| Formula | System | Theory | Result |
|---|---|---|---|
| CHCHC on Rh(111) with 2.0 preadsorbed CN per nm² | surface cell area 1.01 nm² | rev-vdW-DF2 | shortest bond from adsorbate C to surface Rh 1.93 Å; C-C bond length within the adsorbate 1.43 Å; C-H bond length within the adsorbate 1.10 Å |
| Al(C2H5)3Cl adsorbed on RhAl(110) exposing both Al and Rh atoms | - | rev-vdW-DF2 | shortest bond from adsorbate C to surface Rh 2.21 Å; shortest bond from adsorbate Cl to surface Rh 2.60 Å; longest Al-C bond length within the adsorbate 2.46 Å; longest C-C bond length within the adsorbate 1.54 Å; Al-Cl bond length within the adsorbate 2.25 Å |